When the reaction [C4H9S]* + ZrCp(NMe2)3 → NMe2* + [C4H9S]Zr(C5H5)(NMe2)2 (ZrCp(NMe2)3 = (cyclopentadienyl)tris(dimethylamido)zirconium) at a full inhibitor layer of butanethiol (bound by BuSH → C4H9S* + ½ H2; 5.6 per nm²) on pristine TiN(100) (surface cell area 1.78 nm², p = 10 Pa) is calculated with transition-state theory on optB88-vdW//r2SCAN+rVV10 (remark: not checked against measurements; a structure isn't fully relaxed; from a constrained structure, not a true saddle; the reference layer relaxed to a lower form; with estimated vibrations), the log10 of the rate constant of the reaction from the adsorbed state in s⁻¹ (250 °C) is -66.8.
When the reaction O-H* + Ta(NtBu)(NMe2)3 → O-Ta(NHtBu)(NMe2)3* (Ta(NtBu)(NMe2)3 = (tert-butylimido)tris(dimethylamido)tantalum) at a full inhibitor layer of (dimethylamino)trimethylsilane (bound by SiMe3(NMe2) + H* → SiC3H9* + C2H7N; 2.8 per nm²) on amorphous SiO$_2$ surface with an OH density of 4.1 nm⁻² (surface cell area 1.45 nm², p = 10 Pa) is calculated with transition-state theory on optB88-vdW//r2SCAN+rVV10 (remark: not checked against measurements; one patch of a glass that a learned potential made; the slab has a lower form; with estimated vibrations), the log10 of the rate constant of the reaction from the adsorbed state in s⁻¹ (250 °C) is -11.5.
When the reaction [C3H7O]* + Ru(EtCp)2 → EtCp* + [C3H7O]Ru(EtCp) (Ru(EtCp)2 = bis(ethylcyclopentadienyl)ruthenium) at a full inhibitor layer of isopropanol (bound by iPrOH → C3H7O* + ½ H2; 3.4 per nm²) on clean (111) surface of copper (surface cell area 1.48 nm², p = 10 Pa) is calculated with transition-state theory on optB88-vdW//r2SCAN+rVV10 (remark: not checked against measurements; a lower path may exist; an inhibitor lifts off the surface, over an unknown barrier; from a constrained structure, not a true saddle; includes a rearrangement of the surface; the products lie above the transition state; the top may be a constrained point on the way into the layer; with estimated vibrations), the log10 of the rate constant of the reaction from the adsorbed state in s⁻¹ (250 °C) is -5.5.
We ran transition-state theory on optB88-vdW//r2SCAN+rVV10 on the reaction Hf(NMe2)4 → Hf(NMe2)3* + NMe2* (Hf(NMe2)4 = tetrakis(dimethylamido)hafnium) at a full inhibitor layer of phenol (bound by phenol → C6H5O* + ½ H2; 2.7 per nm²) on clean (110) surface of tungsten (surface cell area 1.48 nm², p = 10 Pa) (remark: not checked against measurements; with estimated vibrations) and found that its log10 of the rate constant of the reaction from the adsorbed state in s⁻¹ (250 °C) is -6.2.
We ran transition-state theory on optB88-vdW//r2SCAN+rVV10 on the reaction N-[C6H12BO2]* + Ru(EtCp)2 → N-Ru(EtCp)* + [C6H12BO2]EtCp (Ru(EtCp)2 = bis(ethylcyclopentadienyl)ruthenium) at a full inhibitor layer of pinacolborane (bound by HBpin + H* → BC6H12O2* + H2; 1.7 per nm²), less one molecule per cell, on amorphous Si$_3$N$_4$ with 4.3×10¹⁴ cm⁻² NH$_2$ and 4.3×10¹⁴ cm⁻² NH (surface cell area 1.16 nm², p = 10 Pa) (remark: not checked against measurements; from a constrained structure, not a true saddle; its edge-sharing tetrahedra may be unusually reactive; one patch of a glass that a learned potential made; the slab has a lower form; with estimated vibrations) and found that its log10 of the rate constant of the reaction from the adsorbed state in s⁻¹ (250 °C) is -44.9.
When the reaction [C4H7O2]* + HfCl4 → Cl* + [C4H7O2]HfCl3* at a full inhibitor layer of butanoic acid (bound by nPrCOOH + OH* → C4H7O2* + H2O; 5.0 per nm²) on amorphous HfO$_2$ surface with an OH density of 6.7 nm⁻² (surface cell area 1.19 nm², p = 10 Pa) is calculated with transition-state theory on optB88-vdW//r2SCAN+rVV10 (remark: not checked against measurements; a higher saddle may lie on the way; an unconfirmed saddle; one patch of a glass that a learned potential made; with estimated vibrations), the log10 of the rate constant of the reaction from the adsorbed state in s⁻¹ (250 °C) is 5.1.
When the reaction Hf(NMe2)4 → C8H23HfN4* + H* (by C-H scission; Hf(NMe2)4 = tetrakis(dimethylamido)hafnium) at a full inhibitor layer of butylphosphonic acid (bound by BuPO3H2 → PC4H10O3* + ½ H2; 4.8 per nm²) on clean (111) surface of platinum (surface cell area 1.67 nm², p = 10 Pa) is calculated with transition-state theory on optB88-vdW//r2SCAN+rVV10 (remark: not checked against measurements; from a constrained structure, not a true saddle; its electronic state is in doubt; other bonds change too; with estimated vibrations), the log10 of the rate constant of the reaction from the adsorbed state in s⁻¹ (250 °C) is -50.5.
We ran transition-state theory on optB88-vdW//r2SCAN+rVV10 on the reaction [C2H3O2]* + Ru(acac)3 → acac* + [C2H3O2]Ru(acac)2* (Ru(acac)3 = tris(acetylacetonato)ruthenium) at a full inhibitor layer of acetic acid (bound by AcOH → C2H3O2* + ½ H2; 7.6 per nm²), less one molecule per cell, on clean (0001) surface of ruthenium (surface cell area 1.57 nm², p = 10 Pa) (remark: not checked against measurements; from a constrained structure, not a true saddle; its electronic state is in doubt; with estimated vibrations) and found that its log10 of the rate constant of the reaction from the adsorbed state in s⁻¹ (250 °C) is -46.3.
When the reaction O-H* + Ru(tmm)(CO)3 → O-Ru(CO)3(tmm·H)* (Ru(tmm)(CO)3 = tricarbonyl(trimethylenemethane)ruthenium) at a full inhibitor layer of aniline (bound by aniline + OH* → C6H6N* + H2O; 3.6 per nm²), less one molecule per cell, on wurtzite CoO(0001) with 5.7 bridging OH per nm² (a model of cobalt's native oxide) (1.40 nm² cell, gas at 10 Pa) is calculated with transition-state theory on optB88-vdW//r2SCAN+rVV10 (remark: not checked against measurements; a higher saddle may lie on the way; an unconfirmed saddle; this method nearly closes the oxide's gap; with estimated vibrations), the log10 of the rate constant of the reaction from the adsorbed state in s⁻¹ (250 °C) is 4.8.
When the reaction AlCl3 → AlCl* + Cl* + Cl* (in which further bonds part too) on clean (110) surface of molybdenum (surface cell area 1.12 nm², p = 10 Pa) is calculated with transition-state theory on rev-vdW-DF2//r2SCAN+rVV10 (remark: this method missed its lab check on sticking probabilities; the saddle may be that of another motion; with estimated vibrations), the log10 of the rate constant of the reaction from the adsorbed state in s⁻¹ (250 °C) is 9.6.
When the reaction O-H* + Ru(dmbd)(CO)3 → O-Ru(CO)3(dmbd·H)* (Ru(dmbd)(CO)3 = tricarbonyl(2,3-dimethylbutadiene)ruthenium) on hydroxylated hexagonal La2O3(0001), with 10.0 OH per nm² (1.20 nm² cell, gas at 10 Pa) is calculated with transition-state theory on rev-vdW-DF2//r2SCAN+rVV10 (remark: this method missed its lab check on sticking probabilities; a lower path may exist; other bonds change too; the slab has a lower form; the surface has many forms, and lower ones may exist; with estimated vibrations), the log10 of the rate constant of the reaction from the adsorbed state in s⁻¹ (250 °C) is -4.5.
When the reaction O-H* + SiHCl3 → O-SiHCl2* + HCl on amorphous Al2O3 with 7.2 OH per nm² (1.11 nm² cell, gas at 10 Pa) is calculated with transition-state theory on rev-vdW-DF2//r2SCAN+rVV10 (remark: this method missed its lab check on sticking probabilities; a lower path may exist; an adduct forms first, over the path's highest saddle; includes a surface proton's move; one patch of a glass that a learned potential made; other bonds change too; the slab has a lower form), the log10 of the rate constant of the reaction from the adsorbed state in s⁻¹ (250 °C) is 11.4.
We ran transition-state theory on rev-vdW-DF2//r2SCAN+rVV10 on the reaction Ru(EtCp)2 → Ru(EtCp)* + EtCp* (Ru(EtCp)2 = bis(ethylcyclopentadienyl)ruthenium) at a full inhibitor layer of bis(dimethylamino)dimethylsilane (bound by SiMe2(NMe2)2 → SiC6H17N2* + ½ H2; 0.7 per nm²) on clean (0001) surface of cobalt (surface cell area 1.47 nm², p = 10 Pa) (remark: not checked against measurements; from a constrained structure, not a true saddle; the inhibitors move aside, over an unknown barrier; with estimated vibrations) and found that its log10 of the rate constant of the reaction from the adsorbed state in s⁻¹ (250 °C) is 10.4.
When the reaction HfCl4 → HfCl3* + Cl* at a full inhibitor layer of acetic acid (bound by AcOH → C2H3O2* + ½ H2; 5.2 per nm²) on uncovered cubic TaN(100) in a distorted form (surface cell area 1.54 nm², p = 10 Pa) is calculated with transition-state theory on optB88-vdW//r2SCAN+rVV10 (remark: not checked against measurements; its electronic state is in doubt; the ideal slab's distortion is peculiar to this cell; with estimated vibrations), the log10 of the rate constant of the reaction from the adsorbed state in s⁻¹ (250 °C) is -5.9.
We ran transition-state theory on optB88-vdW//r2SCAN+rVV10 on the reaction Ru(tmm)(CO)3 → Ru(tmm)(CO)2* + CO* (Ru(tmm)(CO)3 = tricarbonyl(trimethylenemethane)ruthenium) at a full inhibitor layer of aniline (bound by aniline → C6H6N* + ½ H2; 3.4 per nm²), less one molecule per cell, on bare W-terminated (0001) surface of WC (surface cell area 0.88 nm², p = 10 Pa) (remark: not checked against measurements; a higher saddle may lie on the way; a spectator ligand has slipped on or left its metal; the layer has a lower form; with estimated vibrations) and found that its log10 of the rate constant of the reaction from the adsorbed state in s⁻¹ (250 °C) is 8.1.
We ran transition-state theory on ωB97M-V//r2SCAN+rVV10 on the reaction MoOCl3* + H2 → MoHCl3(OH)* on amorphous MoO3 with 4.1 OH per nm² (a model of molybdenum's native oxide), carrying the product of MoOCl4 → MoOCl3* + Cl* (surface cell area 1.46 nm², p = 10 Pa) (remark: not checked against measurements; one patch of a glass that a learned potential made; the precursor's own reaction is doubtful; with estimated vibrations) and found that its log10 of the rate constant of the reaction from the adsorbed state in s⁻¹ (250 °C) is -13.9.
We ran transition-state theory on rev-vdW-DF2//r2SCAN+rVV10 on the reaction Mo(MeCp)(CO)2(NO) → Mo(MeCp)(CO)(NO)* + CO (Mo(MeCp)(CO)2(NO) = dicarbonyl(methylcyclopentadienyl)(nitrosyl)molybdenum) on amorphous WO3 with 4.1 OH per nm² (a model of tungsten's native oxide) (1.46 nm² cell, gas at 10 Pa) (remark: this method missed its lab check on sticking probabilities; a lower path may exist; one patch of a glass that a learned potential made; with estimated vibrations) and found that its log10 of the rate constant of the reaction from the adsorbed state in s⁻¹ (250 °C) is -0.2.